Calculated properties

Formula	Symmetry	Case	Theory	Remark	Result
RuLa4Mg	F-43m	Mn_Ru defect, 1 out of 4	r2SCAN+rVV10	doubtful: the moment doesn't fit the electron count, so bands are partly filled on this k-mesh	total magnetic moment per cell 1.801 μB; largest on-site spin moment 3.887 μB
Li2AgBiCl6	R3	Si substituting for Bi, 1 in 4	PBEsol+SOC	-	total magnetic moment per cell 0.997 μB; largest on-site spin moment 0.286 μB; maximum magnitude of the site-projected orbital moment 0.001 μB
AgAlGeO4	I-4	Pb substituting for Al, 1 in 5	AM05	-	total magnetic moment per cell 0.924 μB; largest on-site spin moment 0.138 μB
MnB2TiO6	R-3	neutral Ti_Mn defect, supercell size: 40 atoms	r2SCAN	-	total magnetic moment per cell 17 μB; largest on-site spin moment 4.383 μB
cubic double perovskite ZnUBa2O6	-	neutral Vac_U defect, supercell size: 40 atoms	r2SCAN	doubtful: the moment doesn't fit the electron count, so bands are partly filled on this k-mesh	total magnetic moment per cell 0.657 μB; largest on-site spin moment 0.054 μB
FeCrSi	F-43m	Bi_Si defect, 1 out of 16	PBEsol	doubtful: the moment doesn't fit the electron count, so bands are partly filled on this k-mesh	total magnetic moment per cell 0.772 μB; largest on-site spin moment 0.080 μB
Hg5CdS6	P1	Ag_Cd defect, 1 out of 4	SCAN+rVV10	-	total magnetic moment per cell 0.999 μB; largest on-site spin moment 0.217 μB
BaSr3O4	Pm-3m	P substituting for O (next to 6 Sr), 1 in 16	r2SCAN	-	total magnetic moment per cell 1 μB